{"formula": "CeNiIn", "sg": "P-62m", "case": "element: Ni", "xc": "PBEsol, harmonic", "single-axis r.m.s. vibration amplitude of nickel at 298 K calculated with the PBEsol functional [Å]": 0.104}